DFT results

| compound | case | method | remark | N(EF) in cation plane 1 [per eV per cation] | N(EF) in cation plane 2 [per eV per cation] | N(EF) in cation plane 3 [per eV per cation] | N(EF) in cation plane 4 [per eV per cation] | N(EF) in cation plane 5 [per eV per cation] | N(EF) in cation plane 6 [per eV per cation] |
|---|---|---|---|---|---|---|---|---|---|
| a shorted capacitor of polar (Pca21) Hf0.5Zr0.5O2 (111) between Ru(0001) electrodes | 6 cation planes thick, ordered alloy, hcp Ru strained to fit the film, abrupt single-domain model, polarization counted from cubic fluorite, with In in place of all the outermost cations and 1/2 O removed for each outermost cation at its top interface, polarized toward the top interface, planes counted from the interface that the polarization points away from | r2SCAN+rVV10 | not checked against measurements | 0.080 | 0.0046 | 0.00020 | 0.00025 | 0.0056 | 0.071 |
| a shorted capacitor of polar (Pca21) Hf0.5Zr0.5O2 (001) between TaC(001) electrodes | 8 cation planes thick, ordered alloy, rock-salt TaC strained to fit the film, abrupt single-domain model, polarization counted from cubic fluorite, planes counted from the interface that the polarization points away from | r2SCAN+rVV10 | not checked against measurements; the electrode is strained by up to 5.3% | 0.023 | 0.0010 | 7e-05 | 6.4e-06 | 2.5e-05 | 0.00032 |